Simulation summary

Crystal  Functional  Remark  log10 of the forward rate coefficient in s⁻¹ per surface site at 200 °C, for unit coverages of the reactants  log10 of the forward rate coefficient in s⁻¹ per surface site at 300 °C, for unit coverages of the reactants  log10 of the forward rate coefficient in s⁻¹ per surface site at 400 °C, for unit coverages of the reactants  lg(k_rev/s⁻¹) at 300 °C, site-normalised, unit coverages
step in which adsorbed NH3 and adsorbed I react to give adsorbed NH2 and adsorbed HI on Ru(0001)  harmonic transition-state theory on r²SCAN+rVV10//rev-vdW-DF2  the same calculation in rev-vdW-DF2 missed its lab check on barriers; only an estimate, as no saddle converged  -10.9  -7.0  -4.2  12.7